Calculated properties

r²SCAN+rVV10 predicts that cubic SrS(100) deposited on zinc-blende AlSb(110) has a work of separation of 0.526 J/m2, a shortest interatomic distance across the interface of 2.37 Å and an interface dipole of -1.78 eV.
r²SCAN+rVV10 gives P63mc AlN(0001)B on P63mc ZnO(0001)A, fit 3 a work of separation of 4.74 J/m2, a shortest interatomic distance across the interface of 1.81 Å and an interface dipole of 0.0554 eV.
r²SCAN+rVV10 predicts that orthorhombic NiGe(001) deposited on cubic CaS(100) (remark: this method failed a lab check: work of separation) has a work of separation of 0.679 J/m2.
r²SCAN+rVV10 gives Fd-3m C(100) on Im-3 IrP3(100) a work of separation of 3.13 J/m2, a shortest interatomic distance across the interface of 1.76 Å and an interface dipole of -0.252 eV.
r²SCAN+rVV10 predicts that hexagonal ZnO(10-10) deposited on perovskite YScO3(110) has a work of separation of 1.53 J/m2, a shortest interatomic distance across the interface of 1.97 Å and an interface dipole of 0.706 eV.
r²SCAN+rVV10 gives cubic GaP(110) deposited on α-CdP2(110), coincidence cell 3 a work of separation of 1.06 J/m2, a shortest interatomic distance across the interface of 2.22 Å and an interface dipole of 1.05 eV.
r²SCAN+rVV10 gives cubic NaCl(100) deposited on rhombohedral CsGeI3(11-20) a work of separation of 0.100 J/m2, a shortest interatomic distance across the interface of 3.42 Å and an interface dipole of 0.0335 eV.
r²SCAN+rVV10 predicts that F-43m LiZnN(100) on R-3m SrZrN2(10-14) has a work of separation of 1.93 J/m2, a shortest interatomic distance across the interface of 1.95 Å and an interface dipole of 1.81 eV.